[HSE06] zincite (zinc(II) oxide), O self-interstitial, charge +1, spin 1/2, about C1 symmetry, nucleus: Zn with 4 O at 1.91 to 2.07 Å, 2.07 Å from the atom with the most spin: zinc-67 nuclear quadrupole coupling constant (NQCC) = 41.0 MHz, electric field gradient asymmetry parameter = 0.15, site spin magnetisation (Voronoi-cell integration) = 0.011 electrons, integrated s spin density inside the atomic PAW sphere = -0.002 electrons, spin-up minus spin-down p occupation in the atom's PAW sphere = 0.003 electrons, atomic d spin population ρ_d (PAW sphere) = 0.010 electrons